{"formula": "InPaSe3", "sg": "Cmcm", "xc": "HSE06", "theoretical minimum direct band gap [eV]": 1.75, "theoretical band gap with SOC [eV]": 1.31, "theoretical E_g^dir (with SOC) [eV]": 1.54}
{"formula": "BaCaF₆Ni", "sg": "P-31c", "xc": "HSE06", "theoretical minimum direct band gap [eV]": 6.59}